the reaction Ru(cymene)(chd)* → Ru(chd)* + cymene* on Ru(0001) precovered with 5.0 H per nm², 1.59 nm² cell, chd: 1,3-cyclohexadiene, cymene: p-cymene by optB88-vdW//rev-vdW-DF2 (remark: the same calculation in rev-vdW-DF2 missed its lab check on clean surfaces' barriers; the search may have missed a lower arrangement of the layer; the clean surface's value is doubtful; DFT didn't follow the whole path) -> energy of the transition state less that on the clean surface, both relative to the gas 0.06 eV
the reaction IrF6* → IrF5* + F* on Ir(211) precovered with 3.7 Al per nm², 1.09 nm² cell by RPBE//rev-vdW-DF2 (remark: the surface itself rearranges; the clean surface was searched harder than the layer; the clean surface's value is doubtful; it binds differently on the clean surface; the top lies below the separated reactants or products) -> energy of the transition state less that on the clean surface, both relative to the gas -2.47 eV
reaction Rh(MeCp)(chd)* + O* → Rh(cyclo[CH2CHCHCHCHCH])(MeCp)* + OH* on Rh(111) precovered with 7.6 O per nm², 1.57 nm² cell, chd: 1,3-cyclohexadiene by optB88-vdW//rev-vdW-DF2 (remark: the same calculation in rev-vdW-DF2 missed its lab check on clean surfaces' barriers; the layer has a lower arrangement that the search missed; the layer rearranges into a higher form than its reference, and a lower one may exist; the search may have missed a lower arrangement of the layer; it binds differently on the clean surface; the clean surface's cell may differ in width) -> energy of the transition state less that on the clean surface, both relative to the gas 0.27 eV
the reaction HI* + F* → HF* + I* on Mo(110) precovered with 10.7 F per nm², 1.12 nm² cell by RPBE//rev-vdW-DF2 (remark: the layer has a lower arrangement that the search missed) -> energy of the transition state less that on the clean surface, both relative to the gas 0.90 eV